Computed values

Crystal; Space group; Method; Result
monoclinic NaF2; C2/m, #12; PBEsol; "minimum optical phonon frequency ω_min at the Γ point (imaginary modes negative) 113.0 1/cm; average ε∞ 4.218; directionally averaged long-wavelength refractive index 2.054"
Ta3MoZn2C2; P3m1; HSE06; density of states within about 0.2 eV of the Fermi energy 0.234 states/eV per atom